Calculations on 3R-WS2 (R3m) (+1.6% uniaxial strain along [11-20], other dimensions held) with PBE+D3(BJ) yield a mean distance to the nearest neighbour of 2.406 Å, a shortest distance from W to its first shell of neighbours of 2.405 Å and a longest distance from W to its first shell of neighbours of 2.417 Å.

Calculations on CaCu2Ge2 (I4/mmm) with revPBE yield a density of states within about 0.2 eV of the Fermi level of 0.305 states/eV per atom.

With HSE06@PBE, we obtain for rhombohedral ordered In0.5GaAl0.5O3 (R3) (under uniaxial strain of -3% in the [1-100] direction) a calculated smallest direct gap of 4.168 eV.

Calculations on Ba2TiSnO6 (P4/mmm) (-1% biaxial strain in the (001) plane) with rigid-ion Morse (force field) yield an energy relative to the unstrained cell of 2.264 meV/atom and a mean in-plane stress, positive in tension of -2.757 GPa.

With MACE-MPA-0 (machine-learned potential), we obtain for orthorhombic Al1 Co2 Sb1 (Pmn21) a volume of 14.2 Å³ per atom.

Calculations on tetragonal Au1 Cu4 Ga4 Ni1 (P4mm) with r²SCAN (remark: doubtful: the k-mesh, or the interpolation on it, may be too coarse) yield a density of states within about 0.2 eV of the Fermi level of 0.339 states/eV per atom.

Calculations on tetragonal Ge2 Hf1 O6 Sn1 (P4/mmm) with HSE06@PBE yield a calculated band gap of 2.83 eV.

Calculations on tsumoite (BiTe) (under biaxial strain of +2.4% in the (0001) plane) with PET-OMat-S+D3(BJ) (machine-learned potential) yield an energy relative to the unstrained cell of 5.878 meV/atom and a mean in-plane stress, positive in tension of 1.136 GPa.